monoclinic NiO<sub>4</sub>Te (No. 14) by r2SCAN+U => G 93 GPa, tensile modulus 235 GPa
hexagonal As<sub>2</sub>NiZr<sub>2</sub> (No. 194) by DFT (r2SCAN) => G 73 GPa, tensile modulus 189 GPa
monoclinic Cu<sub>2</sub>NiO<sub>16</sub>V<sub>4</sub>Zn<sub>3</sub> (No. 12) by r2SCAN+U => G 53 GPa, tensile modulus 140 GPa
Co2Ni6Cu2H5 (P-3m1) by DFT (PBEsol) => G 82 GPa, tensile modulus 218 GPa
orthorhombic Fe<sub>2</sub>Ni<sub>3</sub>Zn (No. 65) by DFT (r2SCAN) => G 71 GPa, tensile modulus 187 GPa
triclinic Al<sub>2</sub>B<sub>28</sub>Mg (No. 1) by DFT (r2SCAN) => G 186 GPa, tensile modulus 423 GPa
monoclinic O<sub>6</sub>Ta<sub>2</sub>Ti (No. 12) by r2SCAN+U => G 99 GPa, tensile modulus 261 GPa
BaCrRuH7 (P42/mmc) by DFT (r2SCAN) => G 17 GPa, tensile modulus 45 GPa
tetragonal Ir<sub>5</sub>ReRu<sub>2</sub> (No. 123) by DFT (r2SCAN) => G 238 GPa, tensile modulus 589 GPa
monoclinic FePtSi<sub>2</sub> (No. 11) by DFT (r2SCAN) => G 103 GPa, tensile modulus 261 GPa
Zn3MoO6 (R3) by DFT (r2SCAN) => G 34 GPa, tensile modulus 91 GPa
ZnSiO3 (Cm) by DFT (r2SCAN) => G 29 GPa, tensile modulus 76 GPa